Simulation summary

Task: estimate the r2SCAN meta-GGA result for the Ba-Zn-Ga-Al compound BaZnGa2Al in #119.
Answer: formation enthalpy -0.43 eV per atom